[HSE] AlN, (B_Al + Be_Al) complex, charge 0, spin 1/2, about C1 symmetry, nucleus: N with 1 B at 1.67 Å and 3 Al at 1.93 to 1.94 Å, 2.5 Å from the atom with the most spin: isotropic ¹⁴N hfcc = 15.4 MHz, ¹⁴N dipolar HFCC A_dip (A∥ = A_iso + 2A_dip) = 4.71 MHz, e²Qq/h (¹⁴N) = 1.58 MHz, nuclear quadrupole coupling asymmetry η = 0.22, spin density integrated over the atom's Voronoi cell = 0.086 electrons, spin-up minus spin-down s occupation in the atom's PAW sphere = 0.006 electrons